Computed values

Q: What does r2SCAN give for L10 GaTi?
A: The Drude plasma frequency in the a direction is 5.3 eV and the c-axis plasma frequency is 4.4 eV.

Task: estimate the r2SCAN result for Ru6Nb7B8 (P6/m).
Answer: Drude plasma energy 2.6 eV, root mean square electron velocity on the Fermi surface 0.26 ×10⁶ m/s, N_↑(E_F) + N_↓(E_F) 0.42 per eV per atom, electron-phonon coupling strength 0.51, electron-phonon coupling parameter for transport 0.51 and λ_tr-weighted median phonon energy 25 meV

Task: estimate the r2SCAN result for BiIn (P4/nmm).
Answer: Drude plasma energy 3.3 eV, root mean square electron velocity on the Fermi surface 0.69 ×10⁶ m/s, N_↑(E_F) + N_↓(E_F) 0.27 per eV per atom, electron-phonon coupling strength 0.52, electron-phonon coupling parameter for transport 0.48 and λ_tr-weighted median phonon energy 4.9 meV

Q: What does r2SCAN give for SnCo3Ge2 (P6/mmm)?
A: The Drude plasma frequency in the a direction is 2.5 eV and the c-axis plasma frequency is 8.0 eV.

Task: estimate the PBEsol + SOC result for Sn2Sr2AsP (P4mm).
Answer: Drude plasma energy 4.0 eV, root mean square electron velocity on the Fermi surface 0.79 ×10⁶ m/s, N_↑(E_F) + N_↓(E_F) 0.28 per eV per atom, electron-phonon coupling strength 0.48, electron-phonon coupling parameter for transport 0.54 and λ_tr-weighted median phonon energy 8.6 meV

Task: estimate the r2SCAN result for Al5IrY (P4/mmm).
Answer: Drude plasma frequency in the a direction 5.3 eV and c-axis plasma frequency 3.3 eV

Task: estimate the r2SCAN result for Al2Au2Th (P4/nmm).
Answer: Drude plasma energy 4.6 eV, root mean square electron velocity on the Fermi surface 0.68 ×10⁶ m/s, Allen–Dynes logarithmically averaged phonon energy 11 meV, λ-weighted rms phonon frequency √⟨ω²⟩ 18 meV, EPC constant λ × second moment of the phonon energy ⟨ω²⟩ 100 meV² and phonon energy ħω where cumulative λ(ω) reaches λ/2 9.7 meV

Task: estimate the PBEsol result for PuGe3 (Pm-3m).
Answer: plasma energy ħω_p per spin 1.8 eV, single-spin density of states at the Fermi energy 0.86 per eV per atom, electron–phonon coupling constant λ for each spin channel 0.26 and transport EPC parameter in each spin channel 0.44

Task: estimate the r2SCAN result for PtSrGe (P213).
Answer: Drude plasma energy 2.7 eV, root mean square electron velocity on the Fermi surface 0.61 ×10⁶ m/s, N_↑(E_F) + N_↓(E_F) 0.18 per eV per atom, electron-phonon coupling strength 0.20, electron-phonon coupling parameter for transport 0.18 and λ_tr-weighted median phonon energy 12 meV

Task: estimate the r2SCAN result for V3GeC (Cmcm).
Answer: Drude plasma frequency in the a direction 2.3 eV, ħω_p,b 2.7 eV and c-axis plasma frequency 4.0 eV

Task: estimate the r2SCAN result for filled skutterudite Ru4YP12.
Answer: Drude plasma energy 1.6 eV, root mean square electron velocity on the Fermi surface 0.22 ×10⁶ m/s, N_↑(E_F) + N_↓(E_F) 0.32 per eV per atom, electron-phonon coupling strength 0.64, electron-phonon coupling parameter for transport 0.69 and λ_tr-weighted median phonon energy 22 meV

Q: What does r2SCAN give for LaGe5 (Immm)?
A: The Drude plasma frequency in the a direction is 6.9 eV, the ħω_p,b is 4.6 eV and the c-axis plasma frequency is 6.9 eV.

Task: estimate the r2SCAN result for Re3As7 (Im-3m).
Answer: Drude plasma energy 1.7 eV, root mean square electron velocity on the Fermi surface 0.16 ×10⁶ m/s, Allen–Dynes logarithmically averaged phonon energy 16 meV, λ-weighted rms phonon frequency √⟨ω²⟩ 18 meV, EPC constant λ × second moment of the phonon energy ⟨ω²⟩ 430 meV² and phonon energy ħω where cumulative λ(ω) reaches λ/2 14 meV

Task: estimate the PBEsol + SOC result for AuCa (Cmcm).
Answer: Drude plasma frequency in the a direction 3.9 eV, ħω_p,b 4.1 eV and c-axis plasma frequency 5.7 eV

Task: estimate the PBEsol + SOC result for distorted 1T-NbTe2.
Answer: Drude plasma energy 2.1 eV, root mean square electron velocity on the Fermi surface 0.34 ×10⁶ m/s, Allen–Dynes logarithmically averaged phonon energy 10 meV, λ-weighted rms phonon frequency √⟨ω²⟩ 14 meV, EPC constant λ × second moment of the phonon energy ⟨ω²⟩ 73 meV² and phonon energy ħω where cumulative λ(ω) reaches λ/2 10 meV

Q: What does r2SCAN give for YPdIn (P-62m)?
A: The Drude plasma frequency in the a direction is 2.9 eV and the c-axis plasma frequency is 5.1 eV.